According to harmonic transition-state theory on rev-vdW-DF2, the reaction MoCp2Cl2* → Mo(cyclo[CCHCHCHCH])CpCl2* + H* on Mo(110) precovered with 11.4 O per nm² (1.75 nm² of surface per periodic cell) (remark: this method missed its lab check on clean surfaces' barriers; the layer has a lower arrangement that the search missed; the layer rearranges into a higher form than its reference, and a lower one may exist; any barrier to entering the layer is left out; may be too fast, as any rise to the separated fragments isn't counted) has a log10(reaction probability per collision from the gas) at 300 °C, site blocking by the layer ignored of 0.0. At the harmonic transition-state theory on RPBE//rev-vdW-DF2 level, the reaction Rh(C2H4)2(Cp)* → Rh(cyclo[CCHCHCHCH])(C2H4)2* + H* on Rh(211) precovered with 1.7 (Cp) per nm² (1.78 nm² of surface per periodic cell) (remark: the layer rearranges into a higher form than its reference, and a lower one may exist; the search may have missed a lower arrangement of the layer; may be too fast, as any rise to the separated fragments isn't counted) shows a log10(reaction probability per collision from the gas) at 300 °C, site blocking by the layer ignored of -20.0. According to harmonic transition-state theory on optB88-vdW//rev-vdW-DF2, the reaction Ru(PhEt)(chd)* → Ru(chd)* + PhEt* on Ru(0001) precovered with 7.5 CO per nm² (1.59 nm² cell, PhEt: ethylbenzene, chd: 1,3-cyclohexadiene) (remark: the same calculation in rev-vdW-DF2 missed its lab check on clean surfaces' barriers; any barrier to entering the layer is left out; DFT didn't follow the whole path; the saddle is mainly another motion than the bond's breaking; may be too fast, as any rise to the separated fragments isn't counted) has a log10(reaction probability per collision from the gas) at 300 °C, site blocking by the layer ignored of -1.3. According to harmonic transition-state theory on RPBE//rev-vdW-DF2, cleavage of SiH3Cl* into SiH3* + Cl* on a tetragonal MoSi2(112) slab terminated by Si and pre-covered by 1.8 C6H6 per nm² (1.65 nm² of surface per periodic cell) has a log10(reaction probability per collision from the gas) at 300 °C, site blocking by the layer ignored of -12.4. At the harmonic transition-state theory on r²SCAN+rVV10//rev-vdW-DF2 level, H transfer from adsorbed HCOOH to the surface, leaving adsorbed HCOO, on Ir(111) already bearing 1.9 MeCp ligands per square nanometer (1.61 nm² of surface per periodic cell) (remark: the same calculation in rev-vdW-DF2 missed its lab check on clean surfaces' barriers; any barrier to entering the layer is left out) shows a log10(reaction probability per collision from the gas) at 300 °C, site blocking by the layer ignored of 0.0. According to harmonic transition-state theory on rev-vdW-DF2, the reaction AlH3(N(CH3)3)* → AlH3* + N(CH3)3* on Al-terminated θ-CuAl2(001) precovered with 6.2 I per nm² (1.46 nm² of surface per periodic cell) (remark: this method missed its lab check on clean surfaces' barriers; the surface itself rearranges; any barrier to entering the layer is left out; no saddle, and the path may rise further; may be too fast, as any rise to the separated fragments isn't counted) has a log10(reaction probability per collision from the gas) at 300 °C, site blocking by the layer ignored of -4.6. At the harmonic transition-state theory on optB88-vdW//rev-vdW-DF2 level, the reaction RhF6* → RhF5* + F* on Si-terminated MnP-type RhSi(011) (axes b < a < c) precovered with 20.2 Rh per nm² (1.58 nm² of surface per periodic cell) (remark: the same calculation in rev-vdW-DF2 missed its lab check on clean surfaces' barriers; may be too fast, as any rise to the separated fragments isn't counted) shows a reactive sticking coefficient at 300 °C (log10) of 0.0. At the harmonic transition-state theory on RPBE//rev-vdW-DF2 level, the reaction C2H2* → 2 CH* on Al/Co-terminated CoAl(110) precovered with 4.4 AlCl per nm² (0.91 nm² cell) (remark: the barrier may be too high, as the path starts above the reactants' lowest state; any barrier to entering the layer is left out) shows a log10(reaction probability per collision from the gas) at 300 °C, site blocking by the layer ignored of -0.4. At the harmonic transition-state theory on RPBE//rev-vdW-DF2 level, the reaction Co(tmeda)Cl2* → Co(tmeda)Cl* + Cl* on Si-terminated CoSi2(111) precovered with 5.4 CH3 per nm² (1.49 nm² cell, tmeda: tetramethylethylenediamine) (remark: the surface itself rearranges; the barrier may be too low, as DFT didn't follow the whole path; any barrier to entering the layer is left out; may be too fast, as any rise to the separated fragments isn't counted) shows a log10(reaction probability per collision from the gas) at 300 °C, site blocking by the layer ignored of -7.0. At the harmonic transition-state theory on optB88-vdW//rev-vdW-DF2 level, SiI3OCH(CH2N(CH3)2)(CH3)(ads) → dmap(ads) + SiI3(ads) on NiSi(010) with Ni/Si termination (axes b < a < c) (dmap: 1-dimethylamino-2-propoxide) (remark: the same calculation in rev-vdW-DF2 missed its lab check on barriers; the path may rise further; it probably has a faster way to split; only an estimate, as no saddle converged) shows a reactive sticking coefficient at 300 °C (log10) of 0.0. At the harmonic transition-state theory on rev-vdW-DF2 level, the reaction TiCl4* → TiCl3* + Cl* on Al-terminated γ-TiAl(110) precovered with 6.6 C2H5 per nm² (1.37 nm² of surface per periodic cell) (remark: this method missed its lab check on clean surfaces' barriers; the saddle has no imaginary mode on a rigid slab; the surface itself rearranges; the layer rearranges into a higher form than its reference, and a lower one may exist; may include a further rebuilding of the surface; may be too fast, as any rise to the separated fragments isn't counted) shows a log10(reaction probability per collision from the gas) at 300 °C, site blocking by the layer ignored of -13.8.